Calculated properties

formula & symmetry & system & theory & atomic volume [Å³/atom] \\
\hline
PtNi & R-3m & - & r2SCAN+rVV10 & 13.2 \\
Ca3SnF2 (calcium tin fluoride) & Cmcm, no. 63 & -0.8% biaxial strain in the (001) plane & WC & 22.2 \\